With r2SCAN, we obtain for rubidium tantalate (Fd-3m, no. 227) an ion-clamped dielectric constant (r²SCAN) of 4.18.